Simulation summary

## Ta₃ZrC₄ (space group Pm3̄m)
PBE results
remark: doubtful
energy of mixing from ZrC and TaC in the Fm-3m structure: -9.321 meV/atom